Simulation summary

crystal	system	theory	remark	lower end of the Si–Si bond-length range [Å]	maximum bond distance r_max(Si–Si) [Å]	length of the Si-N bond to the adsorbed species [Å]
clean (100) surface of silicon with p(2×2) ordering of buckled dimers	surface Si atom (bonded to 3 Si, and to N of the adsorbate; 0.4 Å below the adsorbate-free surface's top heavy atom; one of 2 alike) beside intact adsorbed SiH2(NMe2)2, coverage 0.85 per nm²	r2SCAN+rVV10	partly dissociated, with a bond stretched by over 18%	2.34	2.38	1.87